Calculated properties

RPBE run on TlSe-type InGaTe2 (I4/mcm), (110) surface (remark: relaxed again to a volume 9% larger than its try's) finished: RPBE adsorption energy of H = 1.00 eV, RPBE adsorption energy of S = 0.40 eV, hydrogen adsorption energy minus sulfur adsorption energy calculated with the RPBE functional = 0.60 eV
r2SCAN+rVV10 run on ordered In0.5Al0.5Se (I4/mcm, #140) finished: mass density = 4.96 g/cc, formation energy with respect to competing phases = -48 meV/atom, cohesive energy = 3.78 eV/atom, total DOS at the Fermi energy = 0.05 per eV per atom
r2SCAN meta-GGA run on rocksalt ZrC (Fm-3m, #225) finished: mass density = 6.55 g/cc, formation energy with respect to competing phases = -64 meV/atom, cohesive energy = 7.65 eV/atom, total DOS at the Fermi energy = 0.13 per eV per atom; vs observed: density 6.73 g/cm³ (cubic, 293 K), cohesive energy 7.86 eV per atom (NaCl-type)
r2SCAN+DMFT at 600 K with a fixed double counting run on NaMnGe (P4/nmm), double counting: fixed, kelvin: 600 finished: magnetic-ion share of the DMFT DOS at the gap edge where that share is smaller (0 if gapless or if a wide band sets the gap) = 0.00 %
r2SCAN meta-GGA run on SnCu2BaSe4 (Ama2, #40) finished: r2SCAN electronic dielectric constant = 8.58
r2SCAN meta-GGA run on Ta5Ge3 (I4/mcm, #140) finished: E_form = -0.4 eV/atom
r2SCAN meta-GGA run on Co7Ge8TaTe8 (P1, #1) finished: V/N = 19 Å³ per atom
r2SCAN meta-GGA run on ZnAuSc2 (P4/mmm, #123) finished: net magnetization = 0.0 μB/atom
r2SCAN meta-GGA run on Ga4Pd6Sr (P-6m2, #187) finished: E_form = -0.7 eV/atom
r2SCAN+rVV10 run on Zr2Hf2O (P-3m1, #164) finished: net magnetization = 0.0 μB/atom
r2SCAN meta-GGA run on Zn3SeS2 (Cc), neutral Zn vacancy, Zn-rich finished: defect formation enthalpy ΔHf = 4.1 eV
HSE06 hybrid DFT run on BaPbOTe (C2/m) finished: calculated minimum direct energy gap = 2.40 eV